rhombohedral PbCaTi₂O₆ (R3m, No. 160), -2% biaxial strain in the (0001) plane; PBEsol; lattice constant a 5.387 angstrom; length of lattice vector c 13.86 angstrom; ρ 6.278 g/cm³; ⟨dNN⟩ 1.983 angstrom; shortest bond length from O to its first coordination sphere 1.856 angstrom; longest O–neighbour distance in the first coordination sphere 2.036 angstrom
HfSnS₄, isolated sheet, on the lattice of TiSnS4; PBE; ⟨dNN⟩ 2.539 angstrom; vertical height h between the lowest and highest atoms 3.005 angstrom; mean bond length between the Hf site and its 6 nearest neighbours 2.549 angstrom
cubic ordered AlSb₀.₇₅P₀.₂₅ (P4̄3m, No. 215), +1% uniaxial strain along [111]; GLLB-SC; calculated band gap 1.67 eV
Mn3Co3Ga2N2 (Pmmm); PBEsol; longest Co–neighbour distance in the first coordination sphere 1.859 angstrom